Simulation summary

At the AM05 level, monoclinic Al1 Bi1 O3 (space group C2/m) shows a calculated minimum vertical band gap of 2.578 eV.